Calculated properties

Crystal & Space group & Case & Theory & Remark & Result \\
\hline
TS for O penetration into the Al/Ru-terminated RuAl(110) surface & - & O areal density 1.3 nm⁻², path endpoints: lowest-energy sites on the surface and up to 2.15 Å below it & rev-vdW-DF2 & - & height of O above the clean surface's top atoms -0.67 Å; distance from O to the nearest Al 1.83 Å; distance from O to the nearest Ru 2.13 Å; Bader charge of O -1.44 e \\
bilayer of PtSSe (S-Pt-Se from the bottom) in AbC AbC stacking & - & stacking order: bottom → top, anions: uppercase & rev-vdW-DF2 with spin-orbit coupling & not checked against measurements & valence band maximum relative to the vacuum above (at 0.21 of the way from Γ to K) -4.901 eV; share of the valence band maximum on layer 1 from the bottom 52 %; share of the valence band maximum on layer 2 from the bottom 48 %; conduction band minimum relative to the vacuum above (at 0.97 of the way from Γ to K) -4.462 eV; share of the conduction band minimum on layer 1 from the bottom 18 %; share of the conduction band minimum on layer 2 from the bottom 82 % \\
Ti(CH₃)Cl₃(ads) → Ti(CH₂)Cl₃(ads) + H(ads) on Al-terminated Al₃Ti(110), CH₃CH(CH₂)CH₃-precovered at 3.6 nm⁻² & - & A = 1.4 nm² & harmonic transition-state theory on optB88-vdW//rev-vdW-DF2 & the same calculation in rev-vdW-DF2 missed its lab check on clean surfaces' barriers; a lower path may have been missed; may be too fast, as any rise to the separated fragments isn't counted & log10 of the forward rate constant in s⁻¹ (200 °C) -2.2; log10 of the forward rate constant in s⁻¹ (300 °C) 0.3; log10 of the forward rate constant in s⁻¹ (400 °C) 2.1; log10 of the reaction probability per collision from the gas (300 °C, if the layer doesn't block it) -9.6 \\
vacancy-compensated Si-doped zinc-blende Zn₀.₆₇Mg₀.₃₃O (Si on 4.17% and vacancies on 4.17% of cation sites) & - & stress-free, Zn₂₈Mg₁₆Si₂O₄₈ SQS supercell, one configuration & r2SCAN+rVV10 & - & effective coordination number of Zn 3.8; mean bond length of Zn 1.959 Å; effective coordination number of Mg 3.9; mean bond length of Mg 1.955 Å; effective coordination number of Si 4.0; mean bond length of Si 1.651 Å \\
(0001)-oriented α-Al₂O₃ with its surface hydroxylated to 15.3 bridging OH per nm² & - & C atom (in C2H5Al; bonded to 3 H and Al) of the adsorbed product of the step O-AlMe2* + O → O-AlMe(CH2)* + OH (earlier: AlMe3 monomer binds at O-H and loses Me as CH4), surface coverage 0.73 nm⁻² & HSE06 ΔSCF on r2SCAN+rVV10 geometries & its lab check passed, but had no case like this; the product may have lower forms & core-level C 1s binding energy (from the vacuum level of the adsorbate-free surface, calibrated to one measured line) 287.61 eV \\
nitrogen-vacancy–hydrogen complex near the interface of SiO₂-capped polar GaN & - & SiO₂/GaN interface 1, gallium-polar (0001) orientation of the GaN, 1.3 Å into the GaN & HISS & one site in one model; the passivant doesn't stay bonded at the defect; includes a wider rearrangement of the stack; its depth differs with its charge; the same calculation in HSE06 missed its lab check & transition level above valence band of GaN (+4/+2) 1.70 eV \\
an O vacancy near the interface of SiO2 on relaxed Si0.25Ge0.75(001) & - & 3.1 Å into the amorphous SiO2 from interface 1, at a site bonded to 2 Si & HSE06 & one site in one model; one charge is only metastable; not converged with the cell's size; this method missed its lab check & transition level above valence band of Si0.25Ge0.75 (+2/+1) -0.70 eV; transition level below conduction band of Si0.25Ge0.75 (+2/+1) 1.53 eV; transition level above valence band of amorphous SiO2 (+2/+1) 3.65 eV; transition level below conduction band of amorphous SiO2 (+2/+1) 3.82 eV; transition level above valence band of Si0.25Ge0.75 (+2/0) -1.67 eV; transition level below conduction band of Si0.25Ge0.75 (+2/0) 2.50 eV \\
TiN(111)/a-HfO₂/TiN(111) stack with 5.2 extra O atoms per nm² & - & Hf atom (bonded to 5 O at 2.04 to 2.64 Å; 5.1 Å into the amorphous HfO2 from the electrode's outer plane) in a stack & r²SCAN & one small model of the interface; the stack has a lower, rebuilt form & Bader charge of Hf (ground state) 1.92 e \\
wurtzite OZn & - & boron replacing oxygen, 1E20 defects/cm3 of charge +3, B shifted off its lattice site (interstitial-like, adjacent vacancy), no phonon scattering by carriers, direction-averaged & HSE06 (partly with r2SCAN force constants) + T-matrix and Boltzmann transport & the same calculation in r2SCAN missed its lab check on dopants that give free carriers; the defect's scattering is probably a little low; from a small supercell, whose images affect the defect strongly; the force constants are rough & lattice thermal conductivity at 300 K (with only the defect's force-constant change) 20.1 W/(m K) \\
reaction Sc(acac)3* → Sc(CH3C(O)CHC(CH2)O)(acac)2* + H* on Al/Sc-terminated Al3Sc(111) precovered with 15.3 Al per nm² & - & 2.03 nm² cell, acac: acetylacetonate & RPBE//rev-vdW-DF2 & the surface itself rearranges; an adsorbed state may be short-lived; the layer rearranges into a higher form than its reference, and a lower one may exist; the reactant is unbound in this method, so this means little & activation barrier from the adsorbed reactant 1.44 eV \\
gaseous AlCl3 & - & name: aluminium trichloride & binary-encounter-Bethe (BEB) theory on Hartree-Fock orbitals with an ωB97M-V threshold & this method missed its lab check & peak total electron-impact ionization cross section 11.3 Å² \\
amorphous 1:4:1 indium-gallium-zinc oxide & - & In atom (bonded to 5 O and 1 H; to 6 O without the defect; 1.87 Å from the defect) at an O vacancy holding one H (charge +1; as H on metal; the missing O was bonded to 1 In, 1 Ga and 1 Zn; nearest metals Ga at 1.9 Å, In at 2.1 Å, Zn at 2.2 Å, Ga at 3.5 Å and Zn at 3.6 Å) & r²SCAN & not checked against measurements; a learned potential made the glass; without the cell's charged background, about 0.2 eV higher per unit of positive charge; with the core hole its sign may differ & initial-state In 1s binding-energy shift (relative to its element's mean in the defect-free film) 0.45 eV; initial-state In 1s binding-energy shift (relative to the same atom without the defect) 0.61 eV \\
amorphous HfO₂ slab, bare before O was replaced by 2 F at 0.8 per nm² & - & recoil ejection of HfF from the surface, HfF with its shared ligands kicked outward normal to the surface, its Hf bonded to 5 surface O atoms and its F atoms making 1 bonds to surface Hf, Hf 1.08 Å under the uppermost atom, 1.19 nm², 0 K & r2SCAN+rVV10 on r2SCAN geometries & not checked against measurements; a learned potential made the glass & frozen-atom removal energy (to take neutral HfF far away with every atom frozen) 20.99 eV \\
the reaction Ru(PhEt)(chd)* → Ru(cyclo[CH2CHCHCHCHCH])(PhEt)* + H* on Ru(10-15) & - & PhEt: ethylbenzene, chd: 1,3-cyclohexadiene & harmonic transition-state theory on r2SCAN+rVV10//rev-vdW-DF2 & the same calculation in rev-vdW-DF2 missed its lab check on barriers; an adsorbate's ring lies on the surface, and has nearly left its metal & log10 of the backward rate constant in s⁻¹ (300 °C, per site at unit coverages) 5.3 \\
gaseous Sn(vinyl)4 & - & name: tetravinyltin & G0W0@ωB97X-D3(BJ)//ωB97X-D3(BJ) & - & binding energy of occupied level 1 (counted from the highest, with levels of like energy grouped) 9.8 eV \\
(001)-stacked superlattice of perovskite-structured SrTiO₃ and LaScO₃ & - & cation planes per layer: 1/1, stress: zero, SG Pc & HSE06 on r2SCAN+rVV10 geometries & not checked against measurements & calculated band gap 3.80 eV \\
polar o-ZrO₂ with 6.25% of the cations replaced by Sn & - & ε = -2% (biaxial), (111) film, Zr₃₀Sn₂O₆₄ SQS supercell, uniform P reversal along the tetragonal-mediated path & LDA & the same calculation in r2SCAN+rVV10 missed its lab check; real films switch at far lower fields & intrinsic coercive field from the path's steepest slope (forward) 10.0 MV/cm; intrinsic coercive field from the path's steepest slope (backward) 9.6 MV/cm \\
clean β-Ga₂O₃(010) surface & - & surface Ga atom (bonded to 3 O, and to O of the adsorbate; 0.2 Å below the adsorbate-free surface's top heavy atom; one of 2 alike) beside intact adsorbed Mo(CO)6, surface coverage 0.73 nm⁻² & r2SCAN ΔSCF on r2SCAN+rVV10 geometries & its lab check passed, but had no case like this; the surface is metastable, as it has a lower form; its calibration, in a metal, may not carry over & core-level Ga 2p3/2 binding energy (from the vacuum level of the adsorbate-free surface, calibrated to one measured line) 1123.08 eV \\
aqueous cleavage of the Si-Si bond of SiH(NH2)2-SiH3 (a cluster model of silicon-rich nitride) by F⁻ & - & 3 additional explicit water molecules, 1 M etchant, associative mechanism & B3LYP-D4/C-PCM & this method missed its lab check & Gibbs energy rise at 25 °C (between the two points that set ωB97M-V's barrier) 68.0 kJ/mol \\
slab model of the orthorhombic Pca21 ZrO₂ (111) surface (free-standing, 6 cation layers) & - & P ∥ c, 1 OH⁻ (positive face) and 1 H⁺ (negative face) per 46 Å² cell, with 1 Sr in place of Zr and 1 missing O, dopants in the +P face's outermost cation layer & one-shot HSE06 on r2SCAN+rVV10 orbitals and geometries & not checked against measurements; includes a lasting rearrangement of the host & solution energy (taking up rock-salt SrO and giving off monoclinic ZrO2) -1.905 eV per Sr \\
ZB InP & - & copper replacing indium & HSE06 & - & distance from the Cu atom to its nearest neighbour, P (charge -1) 2.35 Å; displacement of the Cu atom from the lattice site (charge -1) 0.01 Å; distance from the Cu atom to its nearest neighbour, P (charge -2) 2.31 Å; displacement of the Cu atom from the lattice site (charge -2) 0.03 Å \\
zinc-blende ZnS & F-43m & Pb on Zn's site, charge +2, atom: S with 3 Zn at 2.42 Å and 1 Pb at 2.52 Å, 2.5 Å from the defect & r²SCAN & - & Bader charge of S (ground state) -0.79 e; change in the Bader charge of S (from the perfect crystal) 0.15 e \\
TaF₃(NiPr₂) + F⁺ dissociation channel of isolated TaF₄(NiPr₂)⁺ & - & - & ωB97M-V//ωB97X-D3(BJ) & not checked against measurements; the ion is at best metastable & dissociation energy at 0 K 15.01 eV \\
V_Al near the Al₂O₃/Al₀.₂₅Ga₀.₇₅N(0001) interface & - & 3.4-Å depth in Al₀.₂₅Ga₀.₇₅N relative to interface 1, (0001) (Ga-polar) Al₀.₂₅Ga₀.₇₅N face adjoining Al₂O₃, bonded to 4 N atoms & HISS & one site in one model; the same calculation in HSE06 missed its lab check & transition level above valence band of Al0.25Ga0.75N (0/-1) 1.84 eV; transition level above valence band of Al0.25Ga0.75N (-1/-2) 2.36 eV; transition level above valence band of Al0.25Ga0.75N (-2/-3) 3.01 eV \\